Calculated properties

| crystal | functional | n(Sc 3d) per atom summed over filled states | EF-referenced center of mass of the occupied Sc 3d partial DOS [eV] | n(Se 4p) per atom summed over filled states | EF-referenced center of mass of the occupied Se 4p partial DOS [eV] |
|---|---|---|---|---|---|
| rock-salt scandium monoselenide | r2SCAN meta-GGA | 2.0 | -3.28 | 4.8 | -5.35 |